Simulation summary

At the r²SCAN+rVV10 level, an m-HfO2 (-111) slab in vacuum (P21/c, 6 cation layers) (bare, doped with 1 Al for Hf and 1 interstitial H per 44 Å² cell, dopants in the outermost cation layer) (remark: not checked against measurements) shows a mean effective coordination number of Al of 4.9, a mean bond length of Al of 1.875 Å, a mean Bader charge of Al of 2.50 e, a shortest distance from Al to H of 4.10 Å and a mean change in the bond vectors far from the dopants of 0.01 Å.